First-principles data

Formula & System & Theory & Remark & Result \\
\hline
4H-silicon carbide & S substitutional on Si, 4H polytype, -2 charge state, Si site with 4 C neighbors at 1.88–1.89 Å & r²SCAN & - & Bader charge of C (mean over 2 atoms 1.9 Å from the defect's centre) -2.15 e; Bader charge of C (one atom 2.3 Å from the defect's centre) -2.48 e; Bader charge of Si (one atom 2.6 Å from the defect's centre) 2.74 e; Bader charge of Si (mean over 2 atoms 2.7 Å from the defect's centre) 2.75 e; Bader charge of C (one atom 2.7 Å from the defect's centre) -2.60 e; Bader charge of Si (mean over 4 atoms 3.1 Å from the defect's centre) 2.73 e \\
clean Ru(0001) & C atom (bonded to 2 H and 2 C; one of 2 alike) of intact adsorbed BuSH, surface coverage 0.99 nm⁻² & r2SCAN on r2SCAN+rVV10 geometries & at best metastable, as a reacted form is lower & Bader charge of C (ground state) 0.05 e; range of the initial-state C 1s shifts over the like atoms (highest less lowest) 0.32 eV \\
Al₂O₃(0001) (α phase, clean surface) & C atom (bonded to 3 H and C; 2.9 Å above the adsorbate-free surface's top heavy atom) of intact adsorbed AlEt3, surface coverage 0.73 nm⁻² & r2SCAN on r2SCAN+rVV10 geometries & at best metastable, as a reacted form is lower & Bader charge of C (ground state) -0.03 e; Bader charge of C (with the core hole, counting its charge) -1.10 e; adsorbate's gain of Bader electrons with the core hole (which overstates the charge transfer) 0.10 \\
α-cristobalite SiO₂(101) surface with 4.9 single silanol groups per nm² & C atom (in C3H10HfNO2; bonded to 3 H and C) of the adsorbed product of the step O-Hf(NEtMe)2(OH)* + H2O → O-Hf(NEtMe)(OH)2* + HNEtMe (earlier: Hf(NEtMe)4 binds at O-H and loses NEtMe as HNEtMe, then H2O replaces the grafted group's NEtMe with OH, releasing HNEtMe), surface coverage 0.61 nm⁻² & r2SCAN on r2SCAN+rVV10 geometries & the product may have lower forms & Bader charge of C (ground state) 0.04 e; Bader charge of C (with the core hole, counting its charge) -1.08 e; adsorbate's gain of Bader electrons with the core hole (which overstates the charge transfer) 0.07 \\